Computed values

Compound, Space group, Method, Remark, ΔE_mix vs. P2/m TaSnSe4 and P2/m TaHfSe4 [meV/atom]
SnHfTa2Se8, "C2/m, No. 12", LDA, doubtful: it includes the strain energy of another functional's geometry, 26.75